Task: estimate the GGA-PBE result for a (11-20)-oriented AgCuAl2 surface (R3m) (slab thickness = 8.6 Å).
Answer: DOS within ~0.2 eV of EF 0.384 states/eV per atom

Task: estimate the r2SCAN meta-GGA result for a Te substitutional on S in NbPbS2 (P63/mmc) (on 1 of 16 sublattice sites).
Answer: ΔE_sub 1.62 eV

Task: estimate the TPSS result for the (001) surface of Mg6SiSn2 (Immm) (21.0 Å film).
Answer: conduction band minimum below the vacuum level 3.84 eV

Q: What does GGA-PBE give for a (11-20)-oriented w-BN surface (slab thickness = 5.1 Å) (remark: doubtful: it includes the strain energy of another functional's geometry)?
A: The surface formation energy is 2.36 J/m².